DFT results

According to LDA, neutral antisite Na on the Zn sublattice (site 2 of 3) in KNaZn3O4 (space group Cm) (27 atoms per supercell, pure elements as reference) (remark: doubtful: it includes the strain energy of another functional's geometry) has a formation energy of 1.10 eV. According to PET-OMat-S (machine-learned potential), Au4Ag2Cd2Sn (space group C2/m) has a formation energy of -0.10 eV per atom. According to r2SCAN+SOC, Ge substituting for Al (site 1 of 4) in Mg3LaAl8 (space group P3m1) (4.17% Ge) has a density of states within about 0.4 eV of the Fermi level of 0.394 states/eV per atom. According to r2SCAN+D3(BJ), Ta on the Hf site (site 2 of 2) in Hf2ZrTi3N6 (space group P3m1) (substituted fraction x = 1/8) has a substitution energy of 1.02 eV. According to optPBE-vdW, Sb on the Ir site in IrGe4 (space group P3121) (substituted fraction x = 1/6) has a density of states within about 0.4 eV of the Fermi level of 0.305 states/eV per atom. According to PET-OMat-S (machine-learned potential), RuPt4Pd (space group P4/mmm) has a shear modulus (Hill average) of 81.63 GPa, a Young's modulus (Hill average) of 219.3 GPa, an elastic constant C11 of 367.8 GPa, an elastic constant C12 of 154.2 GPa, an elastic constant C13 of 187.5 GPa and an elastic constant C33 of 306.6 GPa. At the PET-OMat-S (machine-learned potential) level, SrSnS2 (space group P21/m) shows a bulk modulus of 41 GPa. According to HISS, the BiSF(11-20) surface (space group P63mc) (slab thickness = 8.1 Å) has an ionization energy of 6.44 eV. At the OFR2 level, Li2CuAgO4 (space group Pmm2) (remark: doubtful: the cell and its end members may not have kept one structure) shows an energy of mixing from Cu3AgO4 and Li3AgO4 in the Pmmm structure of -51.25 meV/atom. According to PBEsol, a film, in (001) orientation, of ZrTa8Nb2 (approximately 7 Å thick, indexed in the unit cell of the ordered structure) has a lattice constant a of 3.286 Å, a lattice constant b of 16.88 Å, a mean distance to the nearest neighbour of 2.739 Å and a height between the outermost atoms of 6.073 Å. According to r2SCAN+SOC, Al substituting for Si in Rh2Si (space group Pnma) (1 in 8) (remark: doubtful: it includes the strain energy of another functional's geometry) has a substitution energy of 0.15 eV. At the PBEsol level, the (110) surface of BaCaZnAs2 (space group Cmc21) (4.2 Å film) shows a surface energy of 0.70 J/m². At the PET-OMat-S (machine-learned potential) level, the neutral Al vacancy (14-fold site) in MnCu3Al4 (space group P4/mmm) (32 atoms per supercell, pure elements as reference) shows a formation energy of 1.72 eV. According to HSE06, RbKCdO2 (space group I4mm) has a formation energy of -1.05 eV per atom. According to BEEF-vdW, Ru6ZnSi5 (space group C2/m) has a density of states within about 0.4 eV of the Fermi level of 0.322 states/eV per atom. According to OFR2, Mg9LaY2 (space group C2/m) has a density of states within about 0.4 eV of the Fermi level of 0.871 states/eV per atom.